compound	symmetry	functional	compression modulus [GPa]
NbV<sub>2</sub>Au<sub>9</sub>	No. 164	PET-OMat-S (machine-learned potential)	140
ZrNiAuAl	No. 187	SevenNet-0 (machine-learned potential)	146